r2SCAN meta-GGA run on Zn₂PdTa (space group P4/mmm) finished: phonon-limited resistivity at 300 K = 14.7 μΩ cm
r2SCAN meta-GGA run on AuCo₂Zr₂ (space group Immm) finished: density = 10.02 g/cm³, mean distance to the nearest neighbour = 2.446 Å, lattice constant a = 4.242 Å, lattice constant b = 5.268 Å, lattice constant c = 7.377 Å, mean distance from the Au site to its 4 nearest neighbours = 2.625 Å
PET-MAD-S 1.6+D3(BJ) (machine-learned potential) run on B₂NP (space group Pmn2₁), +3.6% shear deformation between [100] and [010] finished: energy relative to the unstrained cell = 6.972 meV/atom, shear stress = 7.223 GPa
WC run on ScAu2Cd (space group Fm-3m) finished: calculated band gap = 0.00 eV
LDA (VWN) run on eta-Sn₄Au (space group Ccce) finished: calculated band gap = 0.00 eV
r2SCAN meta-GGA run on RhPdTi₂La (space group I4mm) finished: lattice constant a = 4.375 Å, lattice constant c = 10.63 Å, density = 7.246 g/cm³, mean distance to the nearest neighbour = 2.692 Å
PET-MAD-S 1.6 (machine-learned potential) run on MgAgGaSe3 (space group Cm) finished: volume = 25.4 Å³/atom
HSE06 hybrid DFT run on In₂SrH₂ (space group P3̄m1) (remark: without LO-TO splitting) finished: highest zone-center phonon frequency = 1281 cm-1